| Compound | Symmetry | System | Method | Remark | Result |
|---|---|---|---|---|---|
| Ti2CN | #141 | manganese diffusion via vacancies, ordered compound, not a random alloy, X_Ti–V_Ti pair (X = migrating atom) | optB86b-vdW on r2SCAN geometries | the same calculation in r2SCAN missed its lab check; diffusion in real samples may be far faster | activation energy for diffusion including the vacancy formation energy relative to bulk titanium 9.48 eV |
| nickel silicide Ni3Si | #221 | rhenium diffusion via vacancies, substitutional on the Ni site, paired with a Ni vacancy, chemical potentials limited by the elemental phases or spontaneous vacancy formation, competing compounds neglected | r²SCAN | this method missed its lab check; diffusion in real samples may be far faster | Ni-rich activation energy for diffusion via equilibrium vacancies 2.58 eV; Si-rich activation energy for diffusion via equilibrium vacancies 2.00 eV |
| molybdenum silicide MoSi2 | #139 | rhodium diffusion via vacancies, substitutional on the Mo site, paired with a Mo vacancy, chemical potentials limited by the elemental phases or spontaneous vacancy formation, competing compounds neglected | optB86b-vdW on r2SCAN geometries | the same calculation in r2SCAN missed its lab check; may not be converged with the cell's size; an upper bound; diffusion in real samples may be far faster | Mo-rich activation energy for diffusion via equilibrium vacancies 9.12 eV; Si-rich activation energy for diffusion via equilibrium vacancies 7.74 eV |
| molybdenum nitride MoN | #62 | tin diffusion via vacancies, replacing molybdenum, paired with a molybdenum vacancy, axes b < c < a, rich limits from the pure elements or spontaneous vacancy formation, competing compounds not considered | optB86b-vdW on r2SCAN geometries | the same calculation in r2SCAN missed its lab check; the perfect host can distort, which makes this less sure; a structure wasn't relaxed in its final electronic state; diffusion in real samples may be far faster | Mo-rich activation energy for diffusion via equilibrium vacancies 3.09 eV; N-rich activation energy for diffusion via equilibrium vacancies 2.01 eV |
| NiSi2 | Fm-3m | Sb migration by the vacancy mechanism, on Si's site, paired with a vacancy of Si, rich limits set by the pure elements or spontaneous vacancies, ignoring other compounds | r²SCAN | this method missed its lab check; an upper bound; diffusion in real samples may be far faster | Ni-rich activation energy for diffusion via equilibrium vacancies 0.82 eV; Si-rich activation energy for diffusion via equilibrium vacancies 0.98 eV |
| ZrB2 | P6/mmm | Sc migration by the vacancy mechanism, on Zr's site, paired with a vacancy of Zr, rich limits set by the pure elements or spontaneous vacancies, ignoring other compounds | RPBE on r2SCAN geometries | the same calculation in r2SCAN missed its lab check; may not be converged with the cell's size; diffusion in real samples may be far faster | Zr-rich activation energy for diffusion via equilibrium vacancies 10.91 eV; B-rich activation energy for diffusion via equilibrium vacancies 7.92 eV |
| PtAl2 intermetallic | #225 | yttrium diffusion via vacancies, substitutional on the Al site, paired with an Al vacancy, chemical potentials limited by the elemental phases or spontaneous vacancy formation, competing compounds neglected | optB86b-vdW on r2SCAN geometries | the same calculation in r2SCAN missed its lab check; may not be converged with the cell's size; diffusion in real samples may be far faster | Pt-rich activation energy for diffusion via equilibrium vacancies 1.38 eV; Al-rich activation energy for diffusion via equilibrium vacancies 2.71 eV |
| Ni2Si | Pnma | Ir migration by the vacancy mechanism, on Ni's site, paired with a vacancy of Ni, axes b < a < c, rich limits set by the pure elements or spontaneous vacancies, ignoring other compounds | RPBE on r2SCAN geometries | the same calculation in r2SCAN missed its lab check; diffusion in real samples may be far faster | Ni-rich activation energy for diffusion via equilibrium vacancies 2.26 eV; Si-rich activation energy for diffusion via equilibrium vacancies 1.48 eV |
| Zr | #194 | niobium diffusion via vacancies, substitutional on the Zr site, paired with V_Zr | PBEsol on r2SCAN geometries | the same calculation in r2SCAN missed its lab check on differences between solutes | Q with thermal equilibrium vacancies 2.71 eV; diffusion activation energy at constant vacancy concentration 0.53 eV |
| tantalum nitride TaN | #187 | sodium diffusion via vacancies, substitutional on the Ta site, paired with a Ta vacancy, chemical potentials limited by the elemental phases or spontaneous vacancy formation, competing compounds neglected | RPBE on r2SCAN geometries | the same calculation in r2SCAN missed its lab check; a structure wasn't relaxed in its final electronic state; diffusion in real samples may be far faster | Ta-rich activation energy for diffusion via equilibrium vacancies 5.29 eV; N-rich activation energy for diffusion via equilibrium vacancies 3.40 eV |
| tungsten silicide WSi2 | #139 | niobium diffusion via vacancies, substitutional on the W site, paired with a W vacancy, chemical potentials limited by the elemental phases or spontaneous vacancy formation, competing compounds neglected | PBEsol on r2SCAN geometries | the same calculation in r2SCAN missed its lab check; may not be converged with the cell's size; a structure wasn't relaxed in its final electronic state; an upper bound; diffusion in real samples may be far faster | W-rich activation energy for diffusion via equilibrium vacancies 10.03 eV; Si-rich activation energy for diffusion via equilibrium vacancies 8.69 eV |
| CuAl2 intermetallic | #140 | cobalt diffusion via vacancies, Co_Al + V_Al start, lowest-energy pair with Co on the Cu site, rich limits from the elemental phases or spontaneous vacancy formation, competing phases ignored | r²SCAN | this method missed its lab check; diffusion in real samples may be far faster | Cu-rich activation energy for diffusion via equilibrium vacancies 1.81 eV; Al-rich activation energy for diffusion via equilibrium vacancies 2.05 eV |
| Ni2Al3 intermetallic | #164 | iridium diffusion via vacancies, substitutional on the Al site, paired with an Al vacancy, chemical potentials limited by the elemental phases or spontaneous vacancy formation, competing compounds neglected | r²SCAN | this method missed its lab check; diffusion in real samples may be far faster | Ni-rich activation energy for diffusion via equilibrium vacancies 3.33 eV; Al-rich activation energy for diffusion via equilibrium vacancies 4.40 eV |
| RhAl intermetallic | #221 | osmium diffusion via vacancies, substitutional on the Rh site, paired with a Rh vacancy, chemical potentials limited by the elemental phases or spontaneous vacancy formation, competing compounds neglected | r²SCAN | this method missed its lab check; diffusion in real samples may be far faster | Rh-rich activation energy for diffusion via equilibrium vacancies 6.65 eV; Al-rich activation energy for diffusion via equilibrium vacancies 4.86 eV |
| Rh | #225 | yttrium diffusion via vacancies, substitutional on the Rh site, paired with V_Rh | PBEsol on r2SCAN geometries | the same calculation in r2SCAN missed its lab check on differences between solutes | Q with thermal equilibrium vacancies 3.59 eV; diffusion activation energy at constant vacancy concentration 1.43 eV |
| hafnium carbide HfC | #225 | hafnium diffusion via vacancies, self-diffusion, chemical potentials bounded by the elemental phases or spontaneous vacancy formation, competing compounds not considered | optB86b-vdW on r2SCAN geometries | the same calculation in r2SCAN missed its lab check; a lower path may be missing; diffusion in real samples may be far faster | Hf-rich activation energy for diffusion via equilibrium vacancies 13.13 eV; C-rich activation energy for diffusion via equilibrium vacancies 11.71 eV |